Calculated properties

Calculations on an O atom (neighbours Ga at 1.81 Å (which has 3 O), Zn at 1.89 Å (4 O), In at 2.16 Å (6 O); 2.97 Å from the defect) at an O vacancy (charge +1; the missing O was bonded to 1 In, 1 Ga and 2 Zn; nearest metals Ga at 1.8 Å, Zn at 2.1 Å, Zn at 2.5 Å, In at 2.6 Å and Ga at 3.5 Å) in InGaZnO$_{4}$ quenched into the amorphous state at 3 K ps⁻¹ with r2SCAN meta-GGA (remark: not checked against measurements; a learned potential made the glass; it may ionize in a larger cell; this form is never the stable one in HSE06) yield an isotropic ¹⁷O hyperfine constant a$_{iso}$ of -43.8 MHz, a ¹⁷O hyperfine coupling A$_{xx}$ (smallest-magnitude principal value) of -34.7 MHz, a ¹⁷O hyperfine tensor eigenvalue of second-largest magnitude of -35.3 MHz and a largest-magnitude principal value of the ¹⁷O hyperfine tensor of -61.2 MHz.

Calculations on an O atom (neighbours In at 2.12 Å (which has 5 O), In at 2.14 Å (5 O), Zn at 2.14 Å (5 O), In at 2.23 Å (6 O); 3.18 Å from the defect) at an O vacancy (charge +1; the missing O was bonded to 1 In, 2 Ga and 1 Zn; nearest metals Ga at 1.8 Å, In at 1.9 Å, Ga at 2.5 Å, Zn at 2.6 Å and Ga at 3.8 Å) in non-crystalline In–Ga–Zn oxide with [In]:[Ga]:[Zn] = 1:2:1 with r2SCAN meta-GGA (remark: not checked against measurements; a learned potential made the glass; this form is never the stable one in HSE06) yield an isotropic ¹⁷O hyperfine constant a$_{iso}$ of -27.1 MHz, a ¹⁷O hyperfine coupling A$_{xx}$ (smallest-magnitude principal value) of -17.2 MHz, a ¹⁷O hyperfine tensor eigenvalue of second-largest magnitude of -17.3 MHz and a largest-magnitude principal value of the ¹⁷O hyperfine tensor of -46.7 MHz.

With HSE06 on r²SCAN geometries, we obtain for an O atom (neighbours Ga at 1.88 Å (which has 3 O), Ga at 1.97 Å (5 O), Ga at 2.03 Å (4 O); 2.02 Å from the defect) at an O vacancy holding one H (charge 0; as H on metal; the missing O was bonded to 3 Ga; nearest metals Ga at 1.8 Å, Ga at 1.8 Å, Ga at 1.9 Å, Ga at 3.1 Å and Ga at 3.7 Å) in amorphous form of Ga$_{2}$O$_{3}$ (remark: not checked against measurements; a learned potential made the glass; this form is never the stable one in HSE06) an isotropic ¹⁷O hyperfine constant a$_{iso}$ of -48.8 MHz, a ¹⁷O hyperfine coupling A$_{xx}$ (smallest-magnitude principal value) of -40.5 MHz, a ¹⁷O hyperfine tensor eigenvalue of second-largest magnitude of -40.8 MHz and a largest-magnitude principal value of the ¹⁷O hyperfine tensor of -65.1 MHz.

With r2SCAN meta-GGA, we obtain for an O atom (neighbours Ga at 1.93 Å (which has 3 O), Zn at 2.03 Å (4 O), In at 2.19 Å (5 O), In at 2.33 Å (7 O); 2.81 Å from the defect) at an O vacancy (charge +1; the missing O was bonded to 1 In, 1 Ga and 1 Zn; nearest metals Ga at 1.6 Å, In at 2.0 Å, Zn at 2.4 Å, Zn at 3.2 Å and Zn at 3.3 Å) in non-crystalline In–Ga–Zn oxide with [In]:[Ga]:[Zn] = 1:1:2 (remark: not checked against measurements; a learned potential made the glass; this form is never the stable one in HSE06) an isotropic ¹⁷O hyperfine constant a$_{iso}$ of -48.0 MHz, a ¹⁷O hyperfine coupling A$_{xx}$ (smallest-magnitude principal value) of -37.7 MHz, a ¹⁷O hyperfine tensor eigenvalue of second-largest magnitude of -37.8 MHz and a largest-magnitude principal value of the ¹⁷O hyperfine tensor of -68.4 MHz.

Calculations on an O atom (neighbours Ga at 1.85 Å (which has 4 O), Ga at 1.88 Å (4 O), In at 2.09 Å (5 O); 2.36 Å from the defect) at interstitial H (charge 0; as H on metal; nearest metals Ga at 2.0 Å, Ga at 2.7 Å, Ga at 2.8 Å, Ga at 3.0 Å and Ga at 3.1 Å) in amorphous In-Ga-O with In:Ga = 1:2 with LAK on r²SCAN geometries (remark: a learned potential made the glass; this form is never the stable one in HSE06) yield an isotropic ¹⁷O hyperfine constant a$_{iso}$ of -41.1 MHz, a ¹⁷O hyperfine coupling A$_{xx}$ (smallest-magnitude principal value) of -32.4 MHz, a ¹⁷O hyperfine tensor eigenvalue of second-largest magnitude of -32.9 MHz and a largest-magnitude principal value of the ¹⁷O hyperfine tensor of -58.1 MHz.

With LAK on r²SCAN geometries, we obtain for an O atom (neighbours Ga at 1.77 Å (which has 3 O), Ga at 1.78 Å (4 O); 2.85 Å from the defect) at an O vacancy holding two H (charge +1; as H2; the missing O was bonded to 1 In and 2 Ga; nearest metals Ga at 1.9 Å, Ga at 2.2 Å, In at 2.4 Å, Ga at 3.3 Å and Ga at 3.6 Å) in amorphous In-Ga oxide (In:Ga = 1:5) (remark: not checked against measurements; a learned potential made the glass; this form is never the stable one in HSE06) an isotropic ¹⁷O hyperfine constant a$_{iso}$ of -31.1 MHz, a ¹⁷O hyperfine coupling A$_{xx}$ (smallest-magnitude principal value) of -16.8 MHz, a ¹⁷O hyperfine tensor eigenvalue of second-largest magnitude of -17.8 MHz and a largest-magnitude principal value of the ¹⁷O hyperfine tensor of -58.6 MHz.

With r2SCAN meta-GGA, we obtain for an O atom (neighbours Ga at 1.83 Å (which has 4 O), Zn at 1.96 Å (3 O), In at 2.08 Å (6 O); 3.22 Å from the defect) at an O vacancy (charge +1; the missing O was bonded to 1 In, 1 Ga and 2 Zn; nearest metals Zn at 1.9 Å, Zn at 1.9 Å, Ga at 2.0 Å, In at 2.4 Å and In at 3.3 Å) in amorphous In-Ga-Zn oxide (In:Ga:Zn = 2:3:1) (remark: not checked against measurements; a learned potential made the glass; the structure isn't a minimum in HSE06; this form is never the stable one in HSE06) an isotropic ¹⁷O hyperfine constant a$_{iso}$ of -57.1 MHz, a ¹⁷O hyperfine coupling A$_{xx}$ (smallest-magnitude principal value) of -48.1 MHz, a ¹⁷O hyperfine tensor eigenvalue of second-largest magnitude of -48.2 MHz and a largest-magnitude principal value of the ¹⁷O hyperfine tensor of -74.8 MHz.

Calculations on an O atom (neighbours In at 2.04 Å (which has 3 O), In at 2.07 Å (5 O), In at 2.10 Å (6 O); 2.98 Å from the defect) at an O vacancy holding one H (charge 0; as H on metal; the missing O was bonded to 1 In and 2 Ga; nearest metals In at 1.6 Å, Ga at 2.0 Å, Ga at 2.7 Å, Ga at 3.5 Å and In at 3.7 Å) in amorphous In-Ga-O with In:Ga = 1:1 with HSE06 on r²SCAN geometries (remark: not checked against measurements; a learned potential made the glass; this form is never the stable one in HSE06) yield an isotropic ¹⁷O hyperfine constant a$_{iso}$ of -39.7 MHz, a ¹⁷O hyperfine coupling A$_{xx}$ (smallest-magnitude principal value) of -27.1 MHz, a ¹⁷O hyperfine tensor eigenvalue of second-largest magnitude of -27.4 MHz and a largest-magnitude principal value of the ¹⁷O hyperfine tensor of -64.5 MHz.

With HSE06 on r²SCAN geometries, we obtain for an O atom (neighbours Zn at 1.93 Å (which has 4 O), Zn at 1.93 Å (3 O), Zn at 1.95 Å (4 O), Zn at 2.06 Å (4 O); 3.12 Å from the defect) at an O vacancy (charge +1; the missing O was bonded to 1 In and 2 Zn; nearest metals Zn at 1.9 Å, Zn at 1.9 Å, In at 2.1 Å, Zn at 3.3 Å and Zn at 3.4 Å) in amorphous In-Zn-O with In:Zn = 1:2 (remark: not checked against measurements; a learned potential made the glass; this form is never the stable one in HSE06) an isotropic ¹⁷O hyperfine constant a$_{iso}$ of -29.6 MHz, a ¹⁷O hyperfine coupling A$_{xx}$ (smallest-magnitude principal value) of -20.3 MHz, a ¹⁷O hyperfine tensor eigenvalue of second-largest magnitude of -20.5 MHz and a largest-magnitude principal value of the ¹⁷O hyperfine tensor of -48.0 MHz.

With HSE06 on r²SCAN geometries, we obtain for an O atom (neighbours Ga at 1.83 Å (which has 3 O), Zn at 1.94 Å (4 O), Zn at 1.98 Å (4 O); 2.82 Å from the defect) at an O vacancy holding one H (charge 0; as H on metal; the missing O was bonded to 2 Ga and 1 Zn; nearest metals Zn at 1.8 Å, Ga at 1.9 Å, Ga at 2.1 Å, Zn at 3.4 Å and Ga at 3.5 Å) in amorphous Ga-Zn-O with Ga:Zn = 1:1 (remark: not checked against measurements; a learned potential made the glass; this form is never the stable one in HSE06) an isotropic ¹⁷O hyperfine constant a$_{iso}$ of -30.0 MHz, a ¹⁷O hyperfine coupling A$_{xx}$ (smallest-magnitude principal value) of -19.0 MHz, a ¹⁷O hyperfine tensor eigenvalue of second-largest magnitude of -19.2 MHz and a largest-magnitude principal value of the ¹⁷O hyperfine tensor of -52.0 MHz.

Calculations on an O atom (neighbours Ga at 1.87 Å (which has 3 O), Ga at 1.88 Å (5 O), Zn at 2.26 Å (5 O), Zn at 2.37 Å (5 O); 2.94 Å from the defect) at an O vacancy holding one H (charge 0; as H on metal; the missing O was bonded to 1 In and 2 Ga; nearest metals Ga at 1.6 Å, Ga at 1.9 Å, In at 2.5 Å, Zn at 3.3 Å and In at 3.5 Å) in non-crystalline In–Ga–Zn oxide with [In]:[Ga]:[Zn] = 1:3:2 with r2SCAN meta-GGA (remark: not checked against measurements; a learned potential made the glass; it may ionize in a larger cell; this form is never the stable one in HSE06) yield an isotropic ¹⁷O hyperfine constant a$_{iso}$ of -75.4 MHz, a ¹⁷O hyperfine coupling A$_{xx}$ (smallest-magnitude principal value) of -67.8 MHz, a ¹⁷O hyperfine tensor eigenvalue of second-largest magnitude of -68.3 MHz and a largest-magnitude principal value of the ¹⁷O hyperfine tensor of -90.1 MHz.

Calculations on an O atom (neighbours Zn at 1.91 Å (which has 4 O), Zn at 1.95 Å (4 O), Zn at 1.96 Å (5 O), Zn at 2.02 Å (4 O); H at 2.14 Å; 2.14 Å from the defect) at interstitial H (charge 0; as H on metal; nearest metals Zn at 1.7 Å, Zn at 2.0 Å, Zn at 2.2 Å, Zn at 2.7 Å and Zn at 2.8 Å) in amorphous In-Zn oxide (In:Zn = 1:3) with HSE06 on r²SCAN geometries (remark: a learned potential made the glass; the structure isn't a minimum in HSE06; this form is never the stable one in HSE06) yield an isotropic ¹⁷O hyperfine constant a$_{iso}$ of -47.7 MHz, a ¹⁷O hyperfine coupling A$_{xx}$ (smallest-magnitude principal value) of -33.0 MHz, a ¹⁷O hyperfine tensor eigenvalue of second-largest magnitude of -33.2 MHz and a largest-magnitude principal value of the ¹⁷O hyperfine tensor of -77.0 MHz.

With HSE06 on r²SCAN geometries, we obtain for an O atom (neighbours Ga at 1.82 Å (which has 4 O), Ga at 1.86 Å (3 O), Zn at 1.99 Å (4 O); 2.97 Å from the defect) at an O vacancy holding one H (charge 0; as H on metal; the missing O was bonded to 1 In, 2 Ga and 1 Zn; nearest metals Ga at 1.7 Å, Ga at 1.9 Å, Zn at 1.9 Å, In at 2.6 Å and Ga at 3.2 Å) in non-crystalline In–Ga–Zn oxide with [In]:[Ga]:[Zn] = 1:3:6 (remark: not checked against measurements; a learned potential made the glass; this form is never the stable one in HSE06) an isotropic ¹⁷O hyperfine constant a$_{iso}$ of -45.6 MHz, a ¹⁷O hyperfine coupling A$_{xx}$ (smallest-magnitude principal value) of -30.8 MHz, a ¹⁷O hyperfine tensor eigenvalue of second-largest magnitude of -31.2 MHz and a largest-magnitude principal value of the ¹⁷O hyperfine tensor of -74.9 MHz.

Calculations on an O atom (neighbours Zn at 1.97 Å (which has 4 O), Zn at 1.99 Å (5 O), In at 2.21 Å (6 O), In at 2.29 Å (6 O); 2.65 Å from the defect) at interstitial H (charge 0; as H on metal; nearest metals Zn at 1.8 Å, Zn at 1.8 Å, Zn at 2.9 Å, Zn at 3.1 Å and In at 3.6 Å) in amorphous In-Zn-O with In:Zn = 1:1 with r2SCAN meta-GGA (remark: a learned potential made the glass; this form is never the stable one in HSE06) yield an isotropic ¹⁷O hyperfine constant a$_{iso}$ of -17.8 MHz, a ¹⁷O hyperfine coupling A$_{xx}$ (smallest-magnitude principal value) of -4.7 MHz, a ¹⁷O hyperfine tensor eigenvalue of second-largest magnitude of -4.8 MHz and a largest-magnitude principal value of the ¹⁷O hyperfine tensor of -43.9 MHz.

Calculations on an O atom (neighbours Ga at 1.91 Å (which has 3 O), Ga at 1.92 Å (4 O), Ga at 1.92 Å (4 O), Zn at 2.36 Å (4 O); 3.17 Å from the defect) at an O vacancy (charge +1; the missing O was bonded to 2 Ga and 1 Zn; nearest metals Zn at 1.6 Å, Ga at 1.7 Å, Ga at 2.7 Å, Ga at 3.2 Å and Ga at 3.5 Å) in amorphous Ga-Zn-O with Ga:Zn = 2:1 with r2SCAN meta-GGA (remark: not checked against measurements; a learned potential made the glass; this form is never the stable one in HSE06) yield an isotropic ¹⁷O hyperfine constant a$_{iso}$ of -31.9 MHz, a ¹⁷O hyperfine coupling A$_{xx}$ (smallest-magnitude principal value) of -20.0 MHz, a ¹⁷O hyperfine tensor eigenvalue of second-largest magnitude of -20.1 MHz and a largest-magnitude principal value of the ¹⁷O hyperfine tensor of -55.6 MHz.

Calculations on an O atom (neighbours Zn at 1.96 Å (which has 4 O), Zn at 1.98 Å (4 O), Zn at 1.99 Å (3 O), Zn at 2.09 Å (4 O); 3.19 Å from the defect) at an O vacancy holding one H (charge 0; as H on metal; the missing O was bonded to 5 Zn; nearest metals Zn at 2.0 Å, Zn at 2.2 Å, Zn at 2.2 Å, Zn at 2.4 Å and Zn at 2.4 Å) in amorphous Ga-Zn oxide (Ga:Zn = 1:5) with r2SCAN meta-GGA (remark: not checked against measurements; a learned potential made the glass; it may ionize in a larger cell; this form is never the stable one in HSE06) yield an isotropic ¹⁷O hyperfine constant a$_{iso}$ of -43.4 MHz, a ¹⁷O hyperfine coupling A$_{xx}$ (smallest-magnitude principal value) of -38.0 MHz, a ¹⁷O hyperfine tensor eigenvalue of second-largest magnitude of -38.2 MHz and a largest-magnitude principal value of the ¹⁷O hyperfine tensor of -54.0 MHz.

With r2SCAN meta-GGA, we obtain for an O atom (neighbours Ga at 1.83 Å (which has 5 O), Zn at 1.94 Å (4 O), Zn at 2.04 Å (5 O); 2.35 Å from the defect) at an O vacancy holding two H (charge +1; as two H on metals; the missing O was bonded to 3 Ga and 1 Zn; nearest metals Ga at 1.8 Å, Ga at 2.0 Å, Ga at 2.4 Å, Zn at 2.5 Å and Ga at 3.5 Å) in non-crystalline In–Ga–Zn oxide with [In]:[Ga]:[Zn] = 1:4:1 (remark: a learned potential made the glass; the structure isn't a minimum in HSE06; this form is never the stable one in HSE06) an isotropic ¹⁷O hyperfine constant a$_{iso}$ of -28.4 MHz, a ¹⁷O hyperfine coupling A$_{xx}$ (smallest-magnitude principal value) of -15.8 MHz, a ¹⁷O hyperfine tensor eigenvalue of second-largest magnitude of -16.0 MHz and a largest-magnitude principal value of the ¹⁷O hyperfine tensor of -53.3 MHz.

Calculations on an O atom (neighbours In at 2.11 Å (which has 5 O), In at 2.17 Å (5 O), In at 2.28 Å (5 O), In at 2.33 Å (5 O); 2.75 Å from the defect) at an O vacancy (charge +1; the missing O was bonded to 4 In; nearest metals In at 2.0 Å, In at 2.2 Å, In at 2.3 Å, In at 3.0 Å and Ga at 3.2 Å) in amorphous In-Ga-O with In:Ga = 3:1 with HSE06 on r²SCAN geometries (remark: not checked against measurements; a learned potential made the glass; it may ionize in a larger cell; this form is never the stable one in HSE06) yield an isotropic ¹⁷O hyperfine constant a$_{iso}$ of -75.1 MHz, a ¹⁷O hyperfine coupling A$_{xx}$ (smallest-magnitude principal value) of -65.5 MHz, a ¹⁷O hyperfine tensor eigenvalue of second-largest magnitude of -65.7 MHz and a largest-magnitude principal value of the ¹⁷O hyperfine tensor of -94.1 MHz.

With r2SCAN meta-GGA, we obtain for an O atom (neighbours Zn at 1.99 Å (which has 4 O), In at 2.03 Å (4 O), In at 2.33 Å (4 O), In at 2.38 Å (6 O); 3.02 Å from the defect) at an O vacancy (charge +1; the missing O was bonded to 3 In; nearest metals In at 2.1 Å, In at 2.3 Å, In at 3.0 Å, Zn at 3.4 Å and Zn at 3.4 Å) in non-crystalline In–Ga–Zn oxide with [In]:[Ga]:[Zn] = 3:1:2 (remark: not checked against measurements; a learned potential made the glass; it may ionize in a larger cell; this form is never the stable one in HSE06) an isotropic ¹⁷O hyperfine constant a$_{iso}$ of -88.0 MHz, a ¹⁷O hyperfine coupling A$_{xx}$ (smallest-magnitude principal value) of -70.0 MHz, a ¹⁷O hyperfine tensor eigenvalue of second-largest magnitude of -71.0 MHz and a largest-magnitude principal value of the ¹⁷O hyperfine tensor of -122 MHz.

Calculations on an O atom (neighbours Zn at 2.05 Å (which has 4 O), Zn at 2.08 Å (4 O), In at 2.17 Å (3 O), In at 2.22 Å (6 O); 3.12 Å from the defect) at an O vacancy (charge +1; the missing O was bonded to 2 In and 1 Ga; nearest metals In at 1.5 Å, Ga at 2.6 Å, In at 2.7 Å, Zn at 3.2 Å and In at 4.7 Å) in non-crystalline In–Ga–Zn oxide with [In]:[Ga]:[Zn] = 4:1:1 with r2SCAN meta-GGA (remark: not checked against measurements; a learned potential made the glass; this form is never the stable one in HSE06) yield an isotropic ¹⁷O hyperfine constant a$_{iso}$ of -47.8 MHz, a ¹⁷O hyperfine coupling A$_{xx}$ (smallest-magnitude principal value) of -35.9 MHz, a ¹⁷O hyperfine tensor eigenvalue of second-largest magnitude of -36.4 MHz and a largest-magnitude principal value of the ¹⁷O hyperfine tensor of -71.2 MHz.

With r2SCAN meta-GGA, we obtain for an O atom (neighbours Ga at 1.93 Å (which has 4 O), Zn at 1.98 Å (4 O), Zn at 2.12 Å (5 O), Ga at 2.18 Å (5 O); H at 2.29 Å; 2.29 Å from the defect) at interstitial H (charge 0; as H on metal; nearest metals Zn at 1.7 Å, Ga at 1.9 Å, Ga at 2.7 Å, Zn at 2.9 Å and Ga at 2.9 Å) in amorphous Ga-Zn oxide (Ga:Zn = 1:2) (remark: a learned potential made the glass; the structure isn't a minimum in HSE06; this form is never the stable one in HSE06) an isotropic ¹⁷O hyperfine constant a$_{iso}$ of -47.0 MHz, a ¹⁷O hyperfine coupling A$_{xx}$ (smallest-magnitude principal value) of -13.0 MHz, a ¹⁷O hyperfine tensor eigenvalue of second-largest magnitude of -13.0 MHz and a largest-magnitude principal value of the ¹⁷O hyperfine tensor of -115 MHz.